First-principles data

| crystal | method | remark | nearest-neighbor Ni distance at the step foot [Å] | AIM atomic charge at the step's foot [e] | magnitude of the Hirshfeld-partitioned spin moment at the step foot [μ_B] |
|---|---|---|---|---|---|
| isolated Zr adatom at a close-packed step edge of Ni(100) | RPBE | the adatom is metastable, as it's lower once it enters or rearranges the surface | 2.48 | 1.25 | 0.30 |